Crystal; Space group; Case; Theory; Remark; Result
amorphous InGaZnO4 with 6.9 OH per nm²; -; "reaction O-H* + O-AlMe2* → (O)2AlMe* + CH4 (later ligand exchange; following O-H* + AlMe3 → O-AlMe2* + CH4; the grafted Al is bonded to one O and one OH of the surface), 1.16 nm² cell"; HSE06-D3(BJ)//r2SCAN+rVV10; "not checked against measurements; one patch of a glass that a learned potential made"; "reaction energy ΔEr to the isolated products -0.45 eV; surface reaction energy excluding product desorption -0.61 eV; E_des of the gaseous product 0.17 eV"
reaction cyclo[CH(CH(CH3)2)CH2CH2CH(CH3)CH2CH2]* → cyclo[C(CH(CH3)2)CH2CH2CH(CH3)CH2CH2]* + H* on Ru(0001); -; -; r2SCAN+rVV10//rev-vdW-DF2; not checked against measurements; ΔrE for separately adsorbed species 0.04 eV
CH3CH adsorbed on the (10-12) facet of TaSi2 with Si as the terminating layer; -; -; rev-vdW-DF2; -; "d_min(C–Si), adsorbate C to surface Si 1.86 Å; d_min(C–Ta), adsorbate C to surface Ta 2.27 Å; internal C-H bond length of the adsorbate 1.10 Å; C-C bond length of the adsorbed species 1.53 Å"
an adlayer of atomic Br on W(110); -; 1.14 nm² cell; r2SCAN+rVV10//rev-vdW-DF2; -; "average formation energy per adsorbate with respect to Br2 gas, 8.8 adsorbates/nm² -2.48 eV; average formation energy per adsorbate with respect to Br2 gas, 10.5 adsorbates/nm² -2.20 eV"
H3O⁺-mediated Ga–O bond hydrolysis in GaF2(H2O)–OGa(OH)2(H2O) (Ga2O3 cluster model) in aqueous solution; -; 3 further explicit waters, etchant at 1 mol/L, hydrolysis; r2SCAN-D4/SMD//B3LYP-D4; "this method missed its lab check; the metal has fewer neighbors than in many solids, so may react far more easily than its film; the metal may hold too few waters; ωB97M-V's barriers on metals are below measured ones; forms with a further bridge, which can be much lower, were left out"; "Δ‡G at 25 °C (greatest increase from the reactants or any preceding local minimum) 35.6 kJ mol⁻¹; log10 of the per-bond transition state theory rate in s⁻¹ at 25 °C in 1 M etchant 6.6"
elementary step CH2CHCHCH2O* + * → CH2CHCHCHO* + H* on Rh(211); -; -; RPBE//rev-vdW-DF2; -; forward activation barrier from the adsorbed reactant 0.37 eV
H-terminated Si(001)-(2×1) apart from the reaction site, with one Ge atom in the nearest equivalent top-layer site not bonded to the reaction site; -; reaction SiHCl3(g) → SiHCl2* + Cl* (dissociative adsorption) at the two atoms of one dimer (bare Si and bare Si), 2.36 nm² cell; r2SCAN+rVV10; this method missed its lab check on barriers; "surface reaction barrier from the adsorbed reactant, E_act 0.18 eV; relative energy of the transition state (zero = separated reactants) -0.18 eV; reverse barrier 2.23 eV; overall activation energy, largest rise from any state to a later one 0.18 eV"
a-Si3N4 with 4.3 NH2/nm² and 4.3 NH/nm²; -; N atom (bonded to 2 C and Zr, and to Si of the surface) of intact adsorbed ZrCp(NMe2)3, coverage 0.86 per nm²; HSE06 ΔSCF on r2SCAN+rVV10 geometries; "its lab check passed, but had no case like this; one small patch, and a learned potential made the glass; the surface is metastable, as it has a lower form; partly dissociated, with a bond stretched by over 18%; a bond of the surface opens"; "N 1s XPS binding energy referred to the vacuum level of the surface before adsorption and calibrated to a single measured peak 403.53 eV; binding energy offset of the nitrogen 1s photoemission peak from the substrate's own peak 2.46 eV"
tetragonal (P42/nmc) ZrO2 with Y on 12.5% of the cation sites, Ce on 6.25% of the cation sites and compensating vacancies on 3.12% of the O sites; -; stress-free, one quasi-random Zr26Y4Ce2O62 cell; DFT (LDA); -; "smallest of the three pseudocubic lattice parameters 5.086 Å; median of the three pseudocubic lattice parameters 5.101 Å; longest edge of the pseudocubic cell 5.107 Å"
RuSi; Pm-3m; randomly placed Si atoms on Ru sites, 2.8 per 100 lattice sites, or 6% of the Ru sites; DFT (PBEsol); -; "RMS atomic displacement from lattice sites 0.09 Å; largest principal strain against the perfect crystal at equal volume (in any cell, uncertain by up to 2 points) 0.2 %"
added Ru atom in a-Ta3N5; -; mean over cells' lowest sites; PBEsol on r2SCAN geometries; "not checked against measurements; a learned potential made the glass"; "(+4/+3) defect level above the top of the valence band 0.20 eV; (+3/+2) defect level above the top of the valence band 0.48 eV"
tetragonal ZrO2:Ti (P42/nmc, Ti at 12.5% of cations); -; stress-free, one quasi-random Zr28Ti4O64 cell; r2SCAN+rVV10; this method missed its lab check; ΔE vs. Pca2_1 7.0 meV per formula unit
aqueous cleavage of the Si-C bond of Si(OH)3-C≡CH (a cluster model of a low-k film, as made or after a plasma) by water; -; 3 further explicit waters, in pure water, associative path; LC-ωPBE-D3(BJ)/SMD//B3LYP-D4; this method missed its lab check; "Δ‡G at 25 °C (greatest increase from the reactants or any preceding local minimum) 110.2 kJ mol⁻¹; base-10 logarithm of the per-bond Eyring rate (s⁻¹) in neat water at 25 °C -6.5"
oxygen vacancy with 2 incorporated fluorine atoms near the interface of amorphous Al2O3 on amorphous InGaZnO4; -; 2.0 Å into the amorphous Al2O3 from interface 2; hybrid DFT (HSE06); "one site in one model; a lower structure may be missing; not checked against measurements"; "BE (positive if bound) vs. 2 separate interstitial F 4.2 Å into a-Al2O3, EF set at the a-InGaZnO4 VBM 1.58 eV; binding energy relative to 2 separated F interstitials 4.2 Å deep in amorphous Al2O3 (positive for binding), with the Fermi level at the a-InGaZnO4 midgap 1.58 eV; dissociation energy into 2 separate interstitial F atoms 4.2 Å into amorphous Al2O3 (positive if bound), Fermi level at the conduction band minimum of amorphous InGaZnO4 1.58 eV"
SiO2/Si(001) (model 3); -; "regular Si-Si bond with added H (charge +1; 1.1 Å into the Si from the interface; nearest its centre are Si at 0.8 Å, H at 1.4 Å and Si at 1.8 Å) in a stack"; PBEsol on HSE06 geometries; "atoms' shifts narrowly missed their lab check; one small model of the interface; the named bond stays whole, and another breaks"; "defect-induced initial-state ΔEB(Si 2p) for one atom at a distance of 0.8 Å from the defect center 0.65 eV; defect-induced initial-state ΔEB(Si 2p) for one atom at a distance of 1.8 Å from the defect center 0.37 eV; defect-induced initial-state ΔEB(O 1s) for one atom at a distance of 2.1 Å from the defect center 2.29 eV; defect-induced initial-state ΔEB(O 1s) for one atom at a distance of 2.5 Å from the defect center 0.33 eV; defect-induced initial-state ΔEB(O 1s) for one atom at a distance of 2.6 Å from the defect center 0.60 eV; defect-induced initial-state ΔEB(O 1s) for one atom at a distance of 2.8 Å from the defect center 0.46 eV"
4H-SiC; P6_3mc; Co incorporated on the Si sublattice, on the 2b site with 4 C neighbours at a mean 1.89 Å; hybrid DFT (HSE06); this method missed its lab check on levels; "ZPL (h⁺ capture at q = -2) 1.84 eV; Franck–Condon relaxation energy on hole trapping by the -2 charge state 0.28 eV; avg. phonon energy (h⁺ capture at q = -2) 93 meV; lower bound on the Huang–Rhys factor S for hole capture in charge state -2 3.0; classical barrier ΔEb for non-radiative hole capture in the -2 charge state 2.17 eV; luminescence peak if a centre of charge -2 captures a hole radiatively 1.56 eV"
amorphous HfO2 with 6.7×10¹⁴ OH/cm²; -; "reaction O-[C6H11]* + HfCp(NMe2)3 → O-Hf(C5H5)(NMe2)2* + [C6H11]NMe2 (HfCp(NMe2)3 = (cyclopentadienyl)tris(dimethylamido)hafnium) at a full inhibitor layer of 3-hexyne (bound by hexyne + H* → C6H11*; 2.5 per nm²), less one molecule per cell,, 1.19 nm² cell, gas at 10 Pa"; transition-state theory on r2SCAN+rVV10; "not checked against measurements; an unconfirmed saddle; one patch of a glass that a learned potential made; with estimated vibrations"; "common logarithm of the net per-site reaction rate in s⁻¹ at 150 °C, competition from other reactions ignored -10.1; common logarithm of the net per-site reaction rate in s⁻¹ at 250 °C, competition from other reactions ignored -8.9; common logarithm of the net per-site reaction rate in s⁻¹ at 350 °C, competition from other reactions ignored -8.1"
wurtzite AlN with Zr on 12.5% of the cation sites and compensating vacancies on 4.17% of the cation sites; -; stress-free, one quasi-random Al40Zr6N48 cell, lowest unconstrained path found for polarization reversal in 48 formula units; HSE06 on r2SCAN+rVV10 geometries; -; calculated energy band gap (at the transition state) 3.9 eV
Cl-substituted anatase TiO2(101), with 7.8 O/nm² of the initially bare surface replaced by 2 Cl per O; -; removal of one surface atom as TiCl4(g), 1.16 nm² cell; r2SCAN+rVV10; "not checked against measurements; a rebuilt layer, which a real surface needn't reach; an upper bound"; removal energy of the most easily removed site found, with surface species providing any ligands 2.68 eV
added Ru atom in a-Si4O5N2; -; charge +2, Fermi level at mid-gap, mean over cells' lowest sites; DD-PBE0 on r2SCAN geometries; "not checked against measurements; a learned potential made the glass; this method may prefer other sites"; solution energy relative to an isolated Ru atom -0.51 eV
single manganese atom substituted into the copper lattice 2.1 Å beneath the (111) face; -; -; rev-vdW-DF2; this method missed its lab check on pure metals; "substitutional formation energy referenced to a free Mn atom and solid Cu -3.40 eV; segregation energy relative to the equivalent site 4.1 Å below the surface (negative if this site is favored) 0.03 eV"
Ru(0001)/amorphous SiO2/Ru(0001) structure with its oxygen content raised by 1.1 atoms per nm²; -; interface 2; DFT (r2SCAN); "one small model of the interface; the same calculation in HSE06 failed its lab check"; SBH for electrons at the metal/oxide contact 2.99 eV
gaseous Fe(SiH3)(CO)2; -; name: dicarbonyl(silyl)iron; ωB97M-V//ωB97X-D3(BJ); "not checked against measurements; a ground state's spin is unsure; spin-contaminated"; electron affinity E(optimized neutral) − E(optimized anion) 1.89 eV
corundum (Al2O3); -; F–vacancy complex (F_O–V_O), in the lowest form on its migration path; DFT (r2SCAN); "the pair may not be bound; a rival form or path lies close; not checked against measurements"; "relaxation volume of the defect with charge +3, electron chemical potential at the VBM 6.9 Å³; relaxation volume (charge state +3, electron reservoir at the CBM) 30.7 Å³"